Simulation summary

With optB88-vdW//rev-vdW-DF2, we obtain for the reaction SiH3* → SiH2* + H* on Mo(110) (remark: the same calculation in rev-vdW-DF2 missed its lab check) an activation energy from the adsorbed reactant of 0.12 eV.
With ωB97M-V/C-PCM//B3LYP-D4 with no outer waters and a literature proton hydration energy, we obtain for the aqueous-phase conversion of [VO2(C3H4O4)(H2O)3]⁺ to [VO(C3H2O4)(OH)(H2O)2] with release of H2O and H⁺ (ligand, in any protonation state: malonate) (remark: the same calculation in ωB97M-V/SMD missed its lab check) an acid ionization constant (pK_a) at 25 °C of -9.8.